Pd<sub>4</sub>Se (P-42<sub>1</sub>c), uniaxial strain ε = +3.6% along [001]
functional: GGA-PBEsol
electronic density of states near the Fermi level (within about 0.2 eV): 0.454 states/eV per atom
strain energy per atom: 4.620 meV per atom
axial stress under uniaxial loading (tensile positive): 2.472 GPa

BiY<sub>2</sub>O<sub>2</sub> (I4/mmm)
functional: HSE
remark: without LO-TO splitting
highest optical phonon frequency at Γ: 540 1/cm

GaAlN2 (P4/nmm), at 4 GPa
functional: DD-RSH-CAM
calculated smallest valence-to-conduction band gap at the same k-point: 4.341 eV

HfMo<sub>2</sub>O<sub>8</sub> (hafnium molybdate) (P-3m1), -3.6% biaxial strain parallel to (0001), zero out-of-plane strain
functional: DD-RSH-CAM
calculated band-gap energy: 6.40 eV

Al<sub>3</sub>AsSb<sub>2</sub> (I-4m2), uniaxial strain ε = -1.5% along [001]
functional: r²SCAN
lowest optical-branch frequency at the BZ center (negative for an imaginary mode): 66.79 1/cm
κ<sub>l</sub>,avg (300 K): 41.73 W m-1 K-1
phonon thermal conductivity perpendicular to the c-axis at 300 K: 46.27 W m-1 K-1
average lattice thermal conductivity of the isotopically pure crystal at 300 K: 42.96 W m-1 K-1

PdMo<sub>4</sub>Si<sub>5</sub> (P4/mmm), at the lattice parameters of Ru<sub>4</sub>PdSi<sub>5</sub>
functional: r²SCAN
remark: doubtful
electronic density of states near the Fermi level (within about 0.2 eV): 0.860 states/eV per atom

Rh3Al5 (P-6m2)
functional: DFT-LDA
heat of formation: -0.58 eV/atom

Cd4Hg3S6Se (R3m), at 4 GPa
functional: HSE
calculated band-gap energy: 0.76 eV